Relaxed structures from a DFT study of interstitial C near the interface of nitrided SiO2 on the polar faces of 4H-SiC

They can include metastable forms and reference structures, such as a clean host or a free molecule. Learned potentials proposed many of the starting structures, and made any amorphous part.

A periodic cell (C84H3N13O62Si122), relaxed in r2SCAN:
284
Lattice="11.0972 0 0 -0.4268 11.089 0 -0.4669 -0.38 26.8402" pbc="T T T"
C 6.183 5.873 0.134
C 7.977 0.71 0.548
C 1.989 2.031 0.716
C 3.327 7.272 0.749
C 0.215 7.961 0.697
C 10.11 2.956 0.789
C 6.439 7.041 0.763
C 1.183 5.068 0.869
N 8.467 8.934 0.888
N 5.389 9.626 0.925
N 10.561 11.013 0.913
N 4.971 1.371 0.95
N 7.074 3.526 0.981
N 4.034 4.181 0.982
N 9.223 5.864 0.977
N 2.441 10.246 0.964
Si 9.72 1.156 1.314
Si 5.693 4.582 1.327
Si 8.13 7.248 1.325
Si 10.099 9.354 1.319
Si 7.113 10.051 1.266
Si 1.57 0.328 1.386
Si 6.664 1.86 1.369
Si 3.677 2.526 1.397
Si 0.741 3.336 1.424
Si 8.743 4.152 1.413
Si 2.901 5.5 1.448
Si 5.01 7.95 1.424
Si 2.002 8.544 1.352
Si 4.117 10.774 1.402
Si -0.18 6.263 1.463
C 9.668 1.15 3.216
C 5.813 4.85 3.207
C 7.973 7.102 3.232
C 10.131 9.264 3.229
C 7.119 10.048 3.198
C 1.567 0.387 3.274
C 6.686 1.854 3.256
C 3.68 2.582 3.286
C 0.724 3.343 3.292
C 8.806 4.106 3.277
C 2.855 5.568 3.308
C -0.14 6.301 3.315
C 4.954 7.823 3.29
C 1.979 8.506 3.252
C 4.116 10.746 3.288
Si 6.256 0.146 3.901
Si 3.268 0.874 3.93
Si 0.284 1.616 3.893
Si 8.385 2.368 3.884
Si 5.401 3.102 3.885
Si 2.43 3.834 3.925
Si 10.523 4.576 3.914
Si 7.526 5.361 3.854
Si 4.559 6.079 3.895
Si 1.57 6.797 3.918
Si 9.677 7.559 3.901
Si 6.691 8.32 3.874
Si 3.678 9.031 3.921
Si 0.714 9.75 3.898
Si 8.828 10.503 3.855
C 6.26 0.147 5.799
C 3.274 0.884 5.815
C 0.286 1.619 5.784
C 8.397 2.365 5.778
C 5.417 3.112 5.778
C 2.429 3.845 5.805
C 10.53 4.581 5.795
C 7.533 5.343 5.761
C 4.566 6.071 5.787
C 1.571 6.802 5.807
C 9.673 7.55 5.79
C 6.686 8.298 5.779
C 3.688 9.022 5.813
C 0.715 9.748 5.792
C 8.824 10.495 5.761
Si 1.565 0.382 6.413
Si 9.675 1.125 6.396
Si 6.692 1.875 6.413
Si 3.713 2.615 6.415
Si 0.717 3.348 6.41
Si 8.811 4.102 6.39
Si 5.839 4.84 6.41
Si 2.862 5.574 6.417
Si -0.145 6.315 6.41
Si 7.964 7.06 6.41
Si 4.982 7.794 6.42
Si 1.989 8.524 6.442
Si 10.103 9.27 6.416
Si 7.118 10.011 6.415
Si 4.126 10.743 6.437
C 1.571 0.377 8.291
C 9.677 1.117 8.276
C 6.694 1.876 8.305
C 3.724 2.617 8.294
C 0.723 3.35 8.291
C 8.813 4.103 8.269
C 5.839 4.834 8.304
C 2.868 5.574 8.296
C -0.145 6.319 8.289
C 7.97 7.053 8.307
C 4.983 7.787 8.313
C 1.992 8.521 8.335
C 10.107 9.271 8.31
C 7.117 10.005 8.308
C 4.129 10.74 8.327
Si -0.13 -0.094 8.939
Si 7.975 0.641 8.936
Si 4.988 1.38 8.945
Si 2.023 2.092 8.891
Si 10.08 2.852 8.866
Si 7.12 3.606 8.934
Si 4.137 4.34 8.948
Si 1.153 5.107 8.892
Si 9.256 5.815 8.932
Si 6.264 6.556 8.944
Si 8.401 8.781 8.942
Si 3.279 7.29 8.961
Si 0.279 8.032 8.958
Si 5.411 9.504 8.952
Si 2.418 10.247 8.964
C 10.078 2.847 10.717
C -0.119 -0.087 10.845
C 7.98 0.643 10.834
C 4.986 1.378 10.839
C 2.037 2.08 10.753
C 7.131 3.608 10.831
C 1.158 5.117 10.755
C 9.264 5.81 10.837
C 6.27 6.554 10.842
C 8.408 8.787 10.837
C 4.142 4.34 10.858
C 3.274 7.28 10.868
C 0.271 8.027 10.867
C 5.408 9.492 10.852
C 2.416 10.24 10.873
Si 0.724 3.345 11.157
Si 9.701 1.155 11.442
Si 6.694 1.883 11.446
Si 8.858 4.074 11.443
Si 7.984 7.056 11.444
Si 1.581 0.406 11.506
Si 3.698 2.612 11.466
Si 5.86 4.832 11.484
Si 2.84 5.55 11.493
Si -0.128 6.285 11.493
Si 4.981 7.759 11.499
Si 1.978 8.506 11.492
Si 10.111 9.29 11.483
Si 7.114 10.008 11.46
Si 4.135 10.737 11.465
C 0.729 3.337 12.882
C 9.721 1.179 13.343
C 6.681 1.892 13.316
C 7.997 7.066 13.311
C 7.11 10.016 13.347
C 3.685 2.62 13.375
C 8.897 4.057 13.364
C 5.902 4.839 13.401
C 2.823 5.511 13.431
C -0.13 6.261 13.45
C 4.967 7.729 13.422
C 1.967 8.495 13.376
C 10.111 9.321 13.395
C 4.136 10.721 13.354
C 1.587 0.425 13.497
Si 6.255 0.166 13.949
Si 0.354 1.847 13.907
Si 8.402 2.366 13.937
Si 2.209 3.744 13.896
Si -0.378 4.391 13.909
Si 7.662 5.339 13.935
Si 3.685 8.993 13.931
Si 3.33 0.895 14.005
Si 5.42 3.134 13.995
Si 9.676 7.592 13.967
Si 6.697 8.271 13.98
Si 8.803 10.561 13.954
Si 4.549 5.969 14.064
Si 1.568 6.743 14.083
Si 0.718 9.753 14.078
C 0.732 3.308 15.204
O 7.964 5.458 15.549
H 6.71 8.265 15.461
O 3.633 0.97 15.629
O 8.385 2.195 15.578
O 3.497 8.959 15.555
O 8.557 10.742 15.592
N 6.304 0.407 15.694
O 4.548 5.678 15.706
N 9.515 7.784 15.682
N 5.376 3.101 15.757
N 0.746 9.439 15.827
N 1.647 6.808 15.859
Si 7.924 0.755 16.206
Si 5.055 1.458 16.288
H 0.718 3.282 16.293
Si 2.147 8.45 16.297
Si 9.002 6.325 16.441
Si 5.012 4.491 16.739
O 10.376 5.452 16.71
Si -0.605 8.78 16.711
Si 0.637 6.26 17.174
O 6.125 5.169 17.719
O 0.054 7.686 17.729
O 7.924 0.861 17.788
O 3.92 3.914 17.837
O 8.232 6.774 17.761
O 2.62 8.431 17.821
O 9.79 9.696 17.845
O 4.891 1.485 17.9
Si 6.886 6.34 18.53
O 1.229 5.658 18.582
Si 4.004 2.566 18.748
O 5.97 7.665 18.71
O 0.289 0.652 18.886
O 2.522 1.988 19.022
Si 10.028 10.455 19.249
Si 7.639 0.372 19.293
O 6.038 10.335 19.336
Si 2.491 8.853 19.36
O 2.091 10.418 19.381
Si 1.737 0.728 19.617
O 9.011 -0.277 19.806
Si 5.553 8.831 19.757
O 7.461 5.789 19.932
O 10.192 6.144 20.021
Si 0.727 6.361 20
O 3.963 8.77 20.01
O 1.452 7.832 20.082
O 7.446 1.72 20.16
O 4.707 2.758 20.178
O -0.364 9.777 20.584
Si 8.855 5.511 20.71
O 8.915 3.89 20.911
O 1.448 0.811 21.224
O 6.25 8.444 21.158
Si 7.928 2.687 21.379
O 1.218 5.671 21.387
Si 5.131 2.498 21.707
Si 0.23 10.617 21.867
O 6.528 3.29 21.963
O 5.458 0.957 22.117
O 8.736 6.24 22.137
O 7.587 10.453 22.169
O 8.704 1.829 22.519
Si 6.641 9.2 22.515
O 3.883 2.913 22.634
O 10.54 -0.012 22.807
O 1.273 9.826 22.831
Si 8.991 0.315 23.025
Si 1.344 5.747 22.993
O 5.344 9.744 23.308
O 6.476 5.72 23.356
Si 7.825 6.629 23.387
O 7.44 8.181 23.436
Si 5.296 0.179 23.531
O 1.797 4.279 23.471
O 2.475 6.798 23.477
O -0.019 6.139 23.759
O 3.734 0.172 23.858
Si 3.14 3.526 23.919
Si 2.086 10.267 24.176
O 4.241 4.549 24.518
O 8.625 0 24.589
Si 5.42 5.639 24.56
O 8.661 6.465 24.742
O 4.742 7.113 24.718
O 6.141 0.86 24.759
Si 3.145 7.42 24.807
O 2.724 8.97 24.891
O 2.621 2.465 25.025
Si 10.158 6.032 25.087
O 1.552 0.038 25.156
O -0.068 2.076 25.21
O 8.269 2.364 25.337
O 10.031 4.439 25.435
Si 7.595 0.866 25.513
Si 1.417 1.576 25.675
Si 9.742 2.889 25.806
O 6.379 5.199 25.832
O -0.298 7.149 26.123
O 2.636 6.675 26.163
H 0.781 4.689 26.62

A periodic cell (C84H3N13O62Si122), relaxed in r2SCAN:
284
Lattice="11.0972 0 0 -0.4268 11.089 0 -0.4669 -0.38 26.8402" pbc="T T T"
C 7.96 0.734 0.55
C 1.999 2.045 0.715
C 3.257 7.296 0.743
C 0.185 7.961 0.697
C 10.112 2.947 0.789
N 4.976 1.376 0.938
C 1.201 5.06 0.871
C 5.995 6.49 0.878
N 8.403 8.91 0.897
N 5.389 9.57 0.913
N 10.542 11.002 0.907
N 7.046 3.633 0.976
N 4.093 4.23 0.972
N 9.298 5.811 1.003
N 2.432 10.255 0.957
Si 8.148 7.168 1.244
Si 9.712 1.155 1.313
Si 1.965 8.562 1.348
Si 10.056 9.341 1.314
Si 7.091 10.053 1.278
Si 1.561 0.334 1.38
Si 6.652 1.923 1.356
Si 3.704 2.559 1.382
Si 0.744 3.335 1.425
Si 8.759 4.15 1.425
Si 5.712 4.736 1.411
Si 2.909 5.512 1.446
Si 4.956 7.901 1.427
Si 4.117 10.765 1.389
Si -0.148 6.252 1.476
C 9.662 1.15 3.217
C 6.684 1.872 3.248
C 7.962 7.085 3.186
C 1.97 8.512 3.248
C 10.116 9.263 3.222
C 7.108 10.053 3.199
C 1.56 0.39 3.267
C 3.684 2.594 3.276
C 0.724 3.344 3.294
C 8.807 4.102 3.288
C 5.812 4.842 3.285
C 2.857 5.573 3.311
C -0.132 6.302 3.324
C 4.941 7.815 3.29
C 4.115 10.749 3.275
Si 6.253 0.157 3.893
Si 3.264 0.882 3.915
Si 0.279 1.618 3.892
Si 8.383 2.37 3.889
Si 5.401 3.103 3.903
Si 2.429 3.838 3.924
Si 10.525 4.576 3.919
Si 7.529 5.358 3.873
Si 4.553 6.078 3.925
Si 1.571 6.801 3.923
Si 9.665 7.554 3.884
Si 6.688 8.312 3.853
Si 3.673 9.036 3.916
Si 0.703 9.752 3.892
Si 8.819 10.505 3.853
C 6.257 0.152 5.793
C 3.271 0.887 5.805
C 0.282 1.621 5.784
C 8.393 2.366 5.783
C 5.414 3.108 5.792
C 2.428 3.847 5.806
C 10.53 4.582 5.799
C 7.537 5.346 5.774
C 4.56 6.074 5.807
C 1.571 6.806 5.811
C 9.667 7.55 5.78
C 6.685 8.295 5.767
C 3.686 9.026 5.808
C 0.71 9.75 5.787
C 8.82 10.496 5.758
Si 1.563 0.384 6.409
Si 9.672 1.125 6.396
Si 6.69 1.875 6.419
Si 3.71 2.615 6.418
Si 0.716 3.349 6.412
Si 8.812 4.103 6.395
Si 5.839 4.84 6.417
Si 2.858 5.576 6.425
Si -0.148 6.318 6.407
Si 7.963 7.062 6.411
Si 4.98 7.799 6.421
Si 1.987 8.528 6.441
Si 10.098 9.27 6.41
Si 7.114 10.011 6.407
Si 4.123 10.747 6.431
C 1.57 0.379 8.288
C 9.676 1.118 8.276
C 6.694 1.876 8.31
C 3.721 2.618 8.296
C 0.722 3.351 8.293
C 8.812 4.104 8.274
C 5.839 4.835 8.309
C 2.865 5.575 8.302
C -0.148 6.322 8.288
C 7.969 7.056 8.309
C 4.982 7.791 8.314
C 1.991 8.524 8.334
C 10.105 9.271 8.307
C 7.114 10.006 8.303
C 4.128 10.743 8.324
Si -0.131 -0.093 8.937
Si 7.974 0.641 8.936
Si 4.986 1.382 8.946
Si 2.022 2.094 8.893
Si 10.079 2.853 8.867
Si 7.12 3.607 8.937
Si 1.15 5.109 8.894
Si 9.255 5.818 8.932
Si 6.263 6.559 8.946
Si 8.4 8.783 8.941
Si 4.135 4.341 8.951
Si 3.277 7.293 8.962
Si 0.277 8.034 8.957
Si 5.41 9.508 8.951
Si 2.417 10.25 8.962
C 10.077 2.848 10.719
C -0.119 -0.086 10.844
C 7.98 0.644 10.835
C 4.985 1.38 10.84
C 2.036 2.082 10.754
C 7.131 3.609 10.834
C 1.157 5.119 10.756
C 9.264 5.812 10.838
C 6.269 6.556 10.844
C 8.407 8.789 10.837
C 4.141 4.341 10.86
C 3.273 7.283 10.868
C 0.271 8.029 10.866
C 5.407 9.495 10.852
C 2.415 10.243 10.872
Si 0.723 3.347 11.158
Si 9.701 1.156 11.442
Si 6.694 1.885 11.447
Si 8.858 4.075 11.443
Si 7.984 7.059 11.444
Si 1.581 0.407 11.506
Si 3.697 2.613 11.467
Si 5.86 4.834 11.485
Si 2.839 5.552 11.494
Si -0.128 6.288 11.494
Si 4.981 7.762 11.499
Si 1.978 8.508 11.492
Si 10.111 9.292 11.482
Si 7.114 10.01 11.46
Si 4.134 10.739 11.466
C 0.73 3.339 12.883
C 9.722 1.181 13.343
C 6.682 1.893 13.317
C 7.998 7.068 13.312
C 7.11 10.018 13.348
C 3.685 2.622 13.377
C 8.898 4.059 13.364
C 5.903 4.841 13.403
C 2.823 5.513 13.432
C 4.967 7.731 13.422
C 1.967 8.498 13.376
C 10.111 9.323 13.394
C 4.136 10.724 13.355
C 1.587 0.428 13.497
C -0.129 6.264 13.451
Si 0.355 1.849 13.907
Si 8.403 2.368 13.937
Si 2.209 3.747 13.897
Si -0.377 4.393 13.91
Si 7.664 5.341 13.935
Si 3.685 8.996 13.931
Si 6.256 0.168 13.951
Si 3.33 0.897 14.007
Si 5.42 3.135 13.995
Si 9.678 7.594 13.967
Si 6.697 8.273 13.981
Si 8.804 10.563 13.954
Si 4.549 5.971 14.064
Si 1.569 6.746 14.084
Si 0.719 9.755 14.077
C 0.732 3.31 15.205
O 7.972 5.459 15.549
H 6.711 8.266 15.462
O 3.634 0.972 15.632
O 8.386 2.197 15.578
O 3.5 8.963 15.556
O 8.558 10.744 15.593
N 6.305 0.41 15.697
O 4.546 5.679 15.707
N 9.521 7.786 15.682
N 5.376 3.103 15.758
N 0.749 9.443 15.827
N 1.652 6.814 15.86
Si 7.926 0.757 16.206
Si 5.056 1.46 16.291
H 0.717 3.284 16.294
Si 2.15 8.456 16.297
Si 9.01 6.327 16.44
Si 5.012 4.493 16.738
O 10.384 5.454 16.714
Si -0.601 8.782 16.711
Si 0.645 6.264 17.175
O 6.13 5.17 17.712
O 0.06 7.689 17.73
O 7.931 0.864 17.788
O 3.923 3.918 17.841
O 8.24 6.777 17.759
O 2.621 8.445 17.823
O 9.793 9.697 17.845
O 4.894 1.49 17.904
Si 6.894 6.337 18.524
O 1.245 5.662 18.581
O 5.98 7.663 18.709
Si 4.013 2.573 18.756
O 0.305 0.648 18.884
O 2.533 1.994 19.041
Si 10.039 10.455 19.248
Si 7.65 0.373 19.293
O 6.05 10.335 19.333
Si 2.501 8.856 19.364
O 2.108 10.422 19.402
Si 1.746 0.731 19.627
O 9.023 -0.271 19.808
Si 5.564 8.831 19.753
O 7.474 5.773 19.917
O 10.212 6.139 20.02
Si 0.746 6.358 20.003
O 3.976 8.767 20.008
O 1.466 7.831 20.087
O 7.457 1.72 20.162
O 4.72 2.775 20.184
O -0.355 9.774 20.583
Si 8.87 5.505 20.696
O 8.939 3.886 20.901
O 1.443 0.814 21.233
O 6.263 8.449 21.154
Si 7.951 2.687 21.377
O 1.243 5.666 21.389
Si 5.154 2.512 21.71
Si 0.233 10.612 21.869
O 6.556 3.295 21.966
O 5.466 0.964 22.109
O 8.734 6.242 22.116
O 7.582 10.47 22.169
O 8.73 1.834 22.518
Si 6.646 9.21 22.51
O 3.925 2.939 22.655
O 10.543 -0.029 22.813
O 1.281 9.825 22.833
Si 8.998 0.318 23.028
Si 1.379 5.758 22.994
O 6.44 5.767 23.314
O 5.345 9.747 23.301
Si 7.821 6.638 23.361
O 7.454 8.196 23.429
Si 5.3 0.185 23.522
O 1.861 4.309 23.497
O 2.505 6.823 23.466
O 3.737 0.182 23.847
O 0.015 6.14 23.759
Si 3.189 3.535 23.951
Si 2.091 10.278 24.174
O 8.628 0.008 24.592
O 4.315 4.519 24.587
Si 5.44 5.661 24.572
O 6.144 0.867 24.749
O 8.685 6.472 24.697
O 4.738 7.117 24.768
Si 3.141 7.435 24.818
O 2.732 8.988 24.9
O 2.64 2.47 25.038
Si 10.17 6.033 25.073
O 1.557 0.052 25.151
O -0.061 2.087 25.208
O 8.268 2.374 25.336
O 10.037 4.442 25.426
Si 7.594 0.874 25.512
Si 1.424 1.588 25.676
Si 9.745 2.894 25.807
O 6.541 5.347 25.772
O -0.312 7.15 26.124
O 2.599 6.683 26.155
H 0.79 4.69 26.623
C 6.516 6.225 26.777

A periodic cell (C84H3N13O62Si122), relaxed in r2SCAN:
284
Lattice="11.0972 0 0 -0.4268 11.089 0 -0.4669 -0.38 26.8402" pbc="T T T"
C 7.988 0.679 0.555
C 2.031 2.059 0.712
C 3.3 7.274 0.699
C 0.21 7.94 0.689
C 10.127 2.933 0.806
C 6.363 6.5 0.757
N 5.008 1.356 0.937
C 1.22 5.051 0.868
N 8.378 8.765 0.901
N 5.415 9.541 0.875
N 2.456 10.24 0.945
N 10.547 10.961 0.902
N 7.089 3.56 1.046
N 4.207 4.276 0.977
N 9.274 5.82 1.053
Si 9.73 1.125 1.313
Si 5.044 7.824 1.286
Si 2.001 8.54 1.331
Si 10.051 9.278 1.306
Si 7.11 9.99 1.267
Si 1.582 0.318 1.358
Si 6.682 1.869 1.381
Si 3.764 2.575 1.368
Si 0.764 3.326 1.429
Si 8.776 4.124 1.445
Si 2.95 5.503 1.431
Si 8.063 7.054 1.425
Si 4.145 10.738 1.371
Si 5.854 4.747 1.465
Si -0.144 6.244 1.484
C 9.687 1.123 3.219
C 4.997 7.761 3.205
C 1.997 8.486 3.23
C 10.13 9.229 3.218
C 7.133 10.014 3.196
C 1.583 0.37 3.25
C 6.712 1.831 3.268
C 3.718 2.58 3.264
C 0.75 3.325 3.297
C 8.836 4.077 3.313
C 5.859 4.819 3.32
C 2.888 5.552 3.299
C -0.108 6.28 3.333
C 7.985 7.047 3.294
C 4.147 10.718 3.258
Si 6.28 0.121 3.895
Si 3.292 0.857 3.895
Si 0.304 1.595 3.888
Si 8.411 2.34 3.9
Si 5.431 3.073 3.91
Si 2.458 3.818 3.918
Si 10.553 4.552 3.931
Si 7.564 5.317 3.936
Si 4.586 6.054 3.916
Si 1.599 6.777 3.917
Si 9.697 7.529 3.915
Si 6.702 8.285 3.871
Si 3.715 8.992 3.869
Si 0.728 9.729 3.876
Si 8.841 10.476 3.853
C 6.279 0.124 5.793
C 3.295 0.863 5.79
C 0.304 1.597 5.781
C 8.416 2.34 5.793
C 5.436 3.083 5.797
C 2.452 3.824 5.801
C 10.554 4.559 5.81
C 7.562 5.314 5.813
C 4.584 6.054 5.801
C 1.594 6.782 5.806
C 9.693 7.528 5.8
C 6.698 8.272 5.779
C 3.714 8.993 5.778
C 0.732 9.727 5.775
C 8.84 10.47 5.76
Si 1.585 0.361 6.401
Si 9.694 1.1 6.399
Si 6.711 1.848 6.422
Si 3.731 2.59 6.415
Si 0.74 3.325 6.412
Si 8.838 4.074 6.413
Si 5.856 4.814 6.427
Si 2.88 5.553 6.421
Si -0.123 6.295 6.416
Si 7.983 7.041 6.424
Si 4.998 7.775 6.423
Si 2.012 8.504 6.426
Si 10.122 9.249 6.415
Si 7.133 9.988 6.413
Si 4.144 10.718 6.417
C 1.588 0.358 8.282
C 9.694 1.097 8.278
C 6.71 1.854 8.312
C 3.736 2.595 8.294
C 0.74 3.329 8.293
C 8.832 4.081 8.285
C 5.852 4.814 8.315
C 2.881 5.554 8.299
C -0.129 6.301 8.292
C 7.985 7.038 8.317
C 4.996 7.771 8.314
C 2.009 8.504 8.324
C 10.123 9.253 8.309
C 7.131 9.987 8.307
C 4.143 10.719 8.314
Si -0.113 -0.112 8.938
Si 7.991 0.622 8.939
Si 5.001 1.359 8.943
Si 2.038 2.072 8.892
Si 10.098 2.831 8.872
Si 7.135 3.586 8.94
Si 1.167 5.088 8.895
Si 9.272 5.798 8.937
Si 6.276 6.54 8.948
Si 8.416 8.765 8.944
Si 4.148 4.319 8.951
Si 3.291 7.273 8.96
Si 0.295 8.015 8.955
Si 5.424 9.488 8.95
Si 2.433 10.229 8.957
C 10.089 2.831 10.722
C -0.106 -0.101 10.844
C 7.992 0.628 10.836
C 4.995 1.361 10.838
C 2.047 2.064 10.753
C 7.141 3.592 10.835
C 1.167 5.101 10.756
C 9.274 5.797 10.839
C 6.278 6.54 10.844
C 8.418 8.774 10.839
C 4.15 4.323 10.86
C 3.282 7.266 10.867
C 0.282 8.013 10.864
C 5.418 9.48 10.851
C 2.426 10.225 10.869
Si 0.735 3.329 11.16
Si 9.713 1.139 11.443
Si 6.703 1.868 11.446
Si 8.869 4.06 11.444
Si 7.993 7.043 11.443
Si 1.592 0.39 11.507
Si 3.707 2.596 11.467
Si 5.868 4.817 11.483
Si 2.847 5.536 11.493
Si -0.118 6.272 11.493
Si 4.989 7.747 11.497
Si 1.988 8.492 11.492
Si 10.121 9.277 11.482
Si 7.123 9.995 11.462
Si 4.143 10.722 11.467
C 0.736 3.325 12.885
C 9.728 1.169 13.343
C 6.687 1.881 13.315
C 8 7.055 13.307
C 7.113 10.006 13.35
C 3.691 2.608 13.376
C 8.904 4.049 13.364
C 5.906 4.829 13.397
C 2.827 5.5 13.43
C -0.126 6.25 13.448
C 4.971 7.721 13.419
C 1.97 8.484 13.376
C 10.114 9.311 13.393
C 4.14 10.71 13.357
C 1.594 0.414 13.497
Si 0.361 1.836 13.909
Si 8.408 2.358 13.931
Si 2.216 3.734 13.898
Si -0.372 4.381 13.91
Si 7.663 5.329 13.931
Si 3.687 8.981 13.934
Si 6.258 0.157 13.952
Si 3.335 0.885 14.01
Si 5.425 3.126 13.993
Si 9.679 7.581 13.961
Si 6.701 8.26 13.979
Si 8.806 10.553 13.957
Si 4.552 5.962 14.056
Si 1.57 6.732 14.085
Si 0.721 9.743 14.075
C 0.738 3.299 15.206
O 7.947 5.453 15.547
H 6.712 8.252 15.46
O 3.637 0.966 15.635
O 8.389 2.198 15.571
O 3.492 8.943 15.559
O 8.553 10.745 15.593
N 6.302 0.409 15.696
O 4.546 5.682 15.697
N 9.505 7.779 15.672
N 5.377 3.104 15.755
N 0.74 9.431 15.824
N 1.635 6.798 15.863
Si 7.922 0.763 16.203
Si 5.057 1.463 16.293
H 0.723 3.274 16.296
Si 2.137 8.44 16.299
Si 8.98 6.327 16.437
Si 5.007 4.498 16.732
O 10.352 5.45 16.707
Si -0.62 8.779 16.7
Si 0.612 6.258 17.173
O 6.108 5.189 17.714
O 8.207 6.791 17.749
O 0.035 7.689 17.724
O 7.904 0.902 17.781
O 3.908 3.931 17.825
O 2.6 8.425 17.825
O 9.753 9.69 17.823
O 4.896 1.51 17.907
Si 6.852 6.377 18.515
O 1.169 5.662 18.596
Si 3.982 2.585 18.738
O 5.934 7.706 18.676
O 0.258 0.663 18.813
O 2.494 1.998 18.945
Si 9.992 10.479 19.208
Si 7.604 0.409 19.283
O 5.999 10.374 19.315
Si 2.459 8.867 19.358
O 2.053 10.432 19.357
Si 1.701 0.751 19.552
Si 5.52 8.867 19.733
O 8.98 -0.246 19.774
O 7.403 5.847 19.931
O 10.118 6.227 20.039
Si 0.66 6.393 19.996
O 3.933 8.799 20.007
O 1.418 7.848 20.085
O 7.406 1.753 20.157
O 4.625 2.783 20.195
O -0.397 9.821 20.55
Si 8.79 5.558 20.715
O 8.881 3.933 20.864
O 6.237 8.488 21.125
O 1.396 0.882 21.153
Si 7.885 2.746 21.357
O 1.126 5.668 21.371
Si 5.09 2.59 21.726
Si 0.18 10.697 21.813
O 6.493 3.386 21.92
O 7.531 10.549 22.111
O 5.41 1.058 22.165
O 8.62 6.22 22.168
O 8.644 1.908 22.524
Si 6.616 9.276 22.468
O 10.491 0.078 22.746
O 3.882 3.051 22.678
O 1.228 9.931 22.784
Si 8.942 0.383 22.99
Si 1.211 5.768 22.975
O 5.311 9.807 23.251
O 6.33 5.925 23.438
Si 7.746 6.718 23.407
O 2.26 6.899 23.449
O 7.458 8.295 23.393
Si 5.263 0.227 23.548
O 1.729 4.332 23.479
O -0.167 6.113 23.726
O 3.706 0.188 23.9
Si 3.108 3.66 23.945
Si 1.983 10.367 24.157
O 8.598 0.006 24.546
O 4.131 4.765 24.536
Si 5.208 5.963 24.592
O 4.507 7.424 24.582
O 6.12 0.856 24.792
O 8.592 6.578 24.764
Si 2.907 7.535 24.777
O 2.425 9.045 24.952
O 1.467 0.172 25.105
O 2.636 2.576 25.056
Si 10.066 6.059 25.093
O -0.06 2.208 25.214
O 8.264 2.337 25.363
Si 7.588 0.846 25.517
O 9.922 4.487 25.48
Si 1.414 1.688 25.675
Si 9.708 2.922 25.83
O 6.995 4.832 25.935
O 2.561 6.675 26.119
O -0.316 7.138 26.117
C 6.128 5.668 26.17
H 0.784 4.687 26.617
